First-principles data

PBEsol run on hexagonal NiSe finished: formation energy = -0.30 eV/atom [measured: NiSe (phase not stated): formation enthalpy = -14.1 kcal/mol (298 K)]